Computed values

When BeHgMg2Se4 in R3m is calculated with DFT (PBEsol), the mean atomic volume is 24 Å^3/atom.
When InAl4PAs4 in R3m is calculated with DFT (PBEsol), the formation enthalpy is -0.4 eV/atom.
We ran HSE06 hybrid DFT on rhombohedral Sc2In2C (scandium indium carbide) in R-3m, No. 166 and found that its calculated energy gap is 0.0 eV.
When monoclinic LiCuGa2SeS3 in Cm, No. 8 is calculated with PET-OMat-S (machine-learned potential), the bulk elastic modulus is 57 GPa.